formula; space group; system; theory; remark; result
iron(II) sulfide; -; bismuth substituting for iron (BiFe) in a sheet, 25% Bi-doped; GGA-PBE; doubtful; "separation of the outermost nuclei along the surface normal 3.348 Å; mean dopant–neighbour distance over the 4 closest atoms 2.746 Å; areal strain based on area per atom 17.36 %"
Fe1 H4 Mn1 O4; No. 10; sheet, N = 2 layers; rVV10; not the ground state; "separation of the outermost nuclei along the surface normal 8.673 Å; average interlayer spacing 4.601 Å"
ordered GaSe₀.₅S₀.₅; -; neutral sulfur antisite on the gallium site (SGa) (next to 1 Ga and 3 Se) in a sheet, supercell size: 36 atoms; GGA-PBEsol; -; "separation of the outermost nuclei along the surface normal 5.407 Å; average outward relaxation of the first-neighbor shell around the defect 0.162 Å; maximum atomic displacement in the host lattice 0.610 Å"
tungsten ditelluride; -; indium substituting for tungsten (InW) in a sheet, 25% In-doped; GGA-PBE; -; "separation of the outermost nuclei along the surface normal 3.713 Å; mean dopant–neighbour distance over the 6 closest atoms 2.955 Å; areal strain based on area per atom 8.830 %"
Cd2 P1 S6 Sb1; -; neutral vacant cadmium site (VCd) in a sheet, supercell size: 30 atoms; GGA-PBEsol; -; "separation of the outermost nuclei along the surface normal 3.693 Å; average outward relaxation of the first-neighbor shell around the defect 0.102 Å; maximum atomic displacement in the host lattice 0.237 Å"
I1 P1 Zn2; -; neutral vacant iodine site (VI) in a sheet, supercell size: 36 atoms; GGA-PBE; -; "separation of the outermost nuclei along the surface normal 4.019 Å; average outward relaxation of the first-neighbor shell around the defect -0.632 Å; maximum atomic displacement in the host lattice 0.790 Å"
Bi1 Mn1 Sb1 Te4; -; neutral vacant tellurium site (VTe) (next to 3 Mn and 3 Sb) in a sheet, supercell size: 28 atoms; GGA-PBEsol; -; "separation of the outermost nuclei along the surface normal 10.72 Å; average outward relaxation of the first-neighbor shell around the defect -0.037 Å; maximum atomic displacement in the host lattice 0.378 Å"
gallium selenide; -; neutral vacant gallium site (VGa) in a sheet, supercell size: 36 atoms; GGA-PBE; -; "separation of the outermost nuclei along the surface normal 4.866 Å; average outward relaxation of the first-neighbor shell around the defect -0.626 Å; maximum atomic displacement in the host lattice 1.202 Å"